Crystal & Space group & Theory & Result \\
\hline
NaHoO2 & R-3m & HSE06 hybrid DFT & average volume per atom 13.8 Å³ per atom \\
cubic TiTaMoIr & F$\bar{4}$3m & r2SCAN meta-GGA & formation enthalpy -0.65 eV per atom \\
rhombohedral CdHgSSe & R3m & HSE06 hybrid DFT & calculated band gap 0.65 eV \\
tetragonal VFeGa & I4mm & BLYP & average volume per atom 13.2 Å³ per atom \\